{"compound": "gas-phase dissociative electron attachment e⁻ + HfCl3(StBu) → HfCl2(StBu)⁻ + Cl", "method": "B2GP-PLYP-D3(BJ)//ωB97X-D3(BJ)", "remark": "not checked against measurements; a ground state's spin is unsure", "thermochemical reaction threshold ΔE(0 K) [eV]": 4.32}
{"compound": "gas-phase ion-pair formation e⁻ + IrMe(CO) → IrMe⁻ + CO⁺ + e⁻", "method": "CCSD(T)//ωB97X-D3(BJ)", "remark": "not checked against measurements", "thermochemical reaction threshold ΔE(0 K) [eV]": 15.02}
{"compound": "polar dissociation of an isolated BClBr₂ molecule to BBr₂⁺ and Cl⁻ by electron impact", "method": "B2GP-PLYP-D3(BJ)//ωB97X-D3(BJ)", "remark": "not checked against measurements", "thermochemical reaction threshold ΔE(0 K) [eV]": 8.52}
{"compound": "As⁻ + Br channel of DEA to gaseous AsBr", "method": "CCSD(T)//ωB97X-D3(BJ)", "remark": "not checked against measurements", "thermochemical reaction threshold ΔE(0 K) [eV]": 1.74}
{"compound": "H-loss channel forming AlCl₂⁻ in DEA to gaseous AlHCl₂", "method": "CCSD(T)//ωB97X-D3(BJ)", "remark": "not checked against measurements", "thermochemical reaction threshold ΔE(0 K) [eV]": 1.24}
{"compound": "the gas-phase dissociative ionization e⁻ + GaMe(CF3) → GaMe + CF3⁺ + 2 e⁻", "method": "ωB97M-V//ωB97X-D3(BJ)", "remark": "not checked against measurements", "thermochemical reaction threshold ΔE(0 K) [eV]": 10.36}
{"compound": "gas-phase ion-pair formation e⁻ + SiCl3(NEt2) → SiCl3⁻ + NEt2⁺ (rearranged) + e⁻", "method": "r²SCAN-D4//ωB97X-D3(BJ)", "remark": "not checked against measurements", "thermochemical reaction threshold ΔE(0 K) [eV]": 6.33}
{"compound": "I-loss channel forming SiFClI⁻ in DEA to gaseous SiFClI₂", "method": "B2GP-PLYP-D3(BJ)//ωB97X-D3(BJ)", "remark": "not checked against measurements", "thermochemical reaction threshold ΔE(0 K) [eV]": 0.17}
{"compound": "O-loss channel forming FeO⁻ in DEA to gaseous FeO₂", "method": "ωB97M-V//ωB97X-D3(BJ)", "remark": "not checked against measurements; unsure, as CCSD(T) disagrees; a ground state's spin is unsure; spin-contaminated", "thermochemical reaction threshold ΔE(0 K) [eV]": 2.03}
{"compound": "gas-phase EI fragmentation pathway GeHBr + e⁻ → GeBr + H⁺ + 2e⁻", "method": "PBE0-D3(BJ)//ωB97X-D3(BJ)", "remark": "not checked against measurements", "thermochemical reaction threshold ΔE(0 K) [eV]": 16.30}
{"compound": "gas-phase dissociative electron attachment e⁻ + Ga(CH2tBu)Cl2 → GaCl2⁻ + CH2tBu", "method": "ωB97M-V//ωB97X-D3(BJ)", "remark": "not checked against measurements", "thermochemical reaction threshold ΔE(0 K) [eV]": 0.05}
{"compound": "gas-phase electron-impact dissociative ionization (CH₂SiH₃)₂ + e⁻ → SiH₃⁺ + SiH₃CH₂CH₂ + 2e⁻", "system": "parent molecule: 1,4-disilabutane", "method": "B2GP-PLYP-D3(BJ)//ωB97X-D3(BJ)", "remark": "not checked against measurements", "thermochemical reaction threshold ΔE(0 K) [eV]": 11.45}
{"compound": "gas-phase dissociative ionization e⁻ + VO(OMe) → VO⁺ + OCH3 + 2 e⁻", "method": "ωB97M-V//ωB97X-D3(BJ)", "remark": "not checked against measurements", "thermochemical reaction threshold ΔE(0 K) [eV]": 11.22}
{"compound": "the gas-phase dissociative electron attachment e⁻ + GeH2I → GeH2⁻ + I", "method": "ωB97M-V//ωB97X-D3(BJ)", "remark": "not checked against measurements", "thermochemical reaction threshold ΔE(0 K) [eV]": 0.68}
{"compound": "gas-phase EI fragmentation pathway SnF₃Br + e⁻ → SnF₂Br + F⁺ + 2e⁻", "method": "CCSD(T)//ωB97X-D3(BJ)", "remark": "not checked against measurements", "thermochemical reaction threshold ΔE(0 K) [eV]": 22.01}
{"compound": "the gas-phase ion-pair formation e⁻ + SH(NEt2) → SH⁻ + NEt2⁺ (rearranged) + e⁻", "method": "r²SCAN-D4//ωB97X-D3(BJ)", "remark": "not checked against measurements", "thermochemical reaction threshold ΔE(0 K) [eV]": 5.29}
{"compound": "gas-phase ion-pair formation e⁻ + MoCl3(NCMe) → MoCl2(NCMe)⁺ (rearranged) + Cl⁻ + e⁻", "system": "NCMe: acetonitrile", "method": "B2GP-PLYP-D3(BJ)//ωB97X-D3(BJ)", "remark": "not checked against measurements", "thermochemical reaction threshold ΔE(0 K) [eV]": 6.98}
{"compound": "gas-phase ion-pair formation e⁻ + 1,3-C4F6 → C2F3⁺ + C2F3⁻ + e⁻", "system": "parent molecule: hexafluoro-1,3-butadiene", "method": "ωB97M-V//ωB97X-D3(BJ)", "remark": "not checked against measurements; a ground state's spin is unsure", "thermochemical reaction threshold ΔE(0 K) [eV]": 12.97}
{"compound": "the gas-phase dissociative electron attachment e⁻ + TeO2Cl → TeO2⁻ + Cl", "method": "PBE0-D3(BJ)//ωB97X-D3(BJ)", "remark": "not checked against measurements", "thermochemical reaction threshold ΔE(0 K) [eV]": -0.91}
{"compound": "the gas-phase dissociative ionization e⁻ + Ru(C6H6)(chd) → Ru(C6H6)⁺ + chd + 2 e⁻", "system": "chd: 1,3-cyclohexadiene", "method": "r²SCAN-D4//ωB97X-D3(BJ)", "remark": "not checked against measurements", "thermochemical reaction threshold ΔE(0 K) [eV]": 10.01}
{"compound": "gas-phase dissociative electron attachment e⁻ + Fe(CO)3(CNMe) → Fe(CO)2(CNMe)⁻ + CO", "system": "CNMe: methyl isocyanide", "method": "r²SCAN-D4//ωB97X-D3(BJ)", "remark": "not checked against measurements; the double hybrid and the other functionals disagree; a ground state's spin is unsure", "thermochemical reaction threshold ΔE(0 K) [eV]": 0.14}
{"compound": "the gas-phase ion-pair formation e⁻ + PtBr(CO)2 → PtBr(CO)⁻ + CO⁺ + e⁻", "method": "CCSD(T)//ωB97X-D3(BJ)", "remark": "not checked against measurements", "thermochemical reaction threshold ΔE(0 K) [eV]": 11.25}
{"compound": "gas-phase dissociative ionization e⁻ + P(iPr)Cl2 → P(iPr)Cl + Cl⁺ + 2 e⁻", "method": "r²SCAN-D4//ωB97X-D3(BJ)", "remark": "not checked against measurements", "thermochemical reaction threshold ΔE(0 K) [eV]": 16.45}
{"compound": "dissociative electron capture by gaseous FSO₃H to form atomic oxygen and HOSFO⁻ (a loose cluster of fragments)", "system": "parent molecule: fluorosulfonic acid", "method": "CCSD(T)//ωB97X-D3(BJ)", "remark": "not checked against measurements", "thermochemical reaction threshold ΔE(0 K) [eV]": 2.16}
{"compound": "gas-phase EI fragmentation pathway IrHF₃ + e⁻ → IrF₃ + H⁺ + 2e⁻", "method": "r²SCAN-D4//ωB97X-D3(BJ)", "remark": "not checked against measurements", "thermochemical reaction threshold ΔE(0 K) [eV]": 16.15}
{"compound": "the gas-phase dissociative electron attachment e⁻ + MoF2Cl2 → MoFCl2 + F⁻", "method": "B2GP-PLYP-D3(BJ)//ωB97X-D3(BJ)", "remark": "not checked against measurements", "thermochemical reaction threshold ΔE(0 K) [eV]": 1.26}
{"compound": "gas-phase ion-pair formation e⁻ + BH2(OSiMe3) → BH2⁺ + OSiMe3⁻ + e⁻", "method": "r²SCAN-D4//ωB97X-D3(BJ)", "remark": "not checked against measurements", "thermochemical reaction threshold ΔE(0 K) [eV]": 12.01}
{"compound": "gas-phase electron-impact dissociative ionization CoCl₂(OH) + e⁻ → OH⁺ + CoCl₂ + 2e⁻", "method": "PBE0-D3(BJ)//ωB97X-D3(BJ)", "remark": "not checked against measurements", "thermochemical reaction threshold ΔE(0 K) [eV]": 14.91}
{"compound": "the gas-phase ion-pair formation e⁻ + SiH3CH2SiH2Me → CH3SiH2CH2SiH2⁺ (rearranged) + H⁻ + e⁻", "system": "parent molecule: 1,3-disilabutane", "method": "r²SCAN-D4//ωB97X-D3(BJ)", "remark": "not checked against measurements", "thermochemical reaction threshold ΔE(0 K) [eV]": 9.36}
{"compound": "gas-phase ion-pair formation e⁻ + MoOCl(NEtMe) → MoO(NEtMe)⁺ + Cl⁻ + e⁻", "method": "ωB97M-V//ωB97X-D3(BJ)", "remark": "not checked against measurements; a ground state's spin is unsure", "thermochemical reaction threshold ΔE(0 K) [eV]": 7.93}
{"compound": "the gas-phase dissociative ionization e⁻ + InMe2(OAc) → InMe(OAc)⁺ + CH3 + 2 e⁻", "method": "PBE0-D3(BJ)//ωB97X-D3(BJ)", "remark": "not checked against measurements", "thermochemical reaction threshold ΔE(0 K) [eV]": 9.16}
{"compound": "gas-phase electron-impact dissociative ionization e + AlCl₂ → AlCl⁺ + Cl + 2e", "method": "r²SCAN-D4//ωB97X-D3(BJ)", "remark": "not checked against measurements", "thermochemical reaction threshold ΔE(0 K) [eV]": 12.31}